At the HSE06 ΔSCF on r2SCAN+rVV10 geometries level, a surface Hf atom (bonded to 4 O and 2 F, and to F of the adsorbate; 1.1 Å below the adsorbate-free surface's top heavy atom) beside intact adsorbed hexafluoroacetylacetone (enol) on (001) facet of monoclinic-phase HfO2, fluorinated to 7.6 bridging F per nm² (θ = 0.95 nm⁻²) (remark: its lab check passed, but had no case like this; one of several forms of this termination; the surface is metastable, as it has a lower form; at best metastable, as a reacted form is lower; less sure for a transition metal in a compound) shows a Hf 4f7/2 relative binding energy (substrate line set to zero) of 0.83 eV.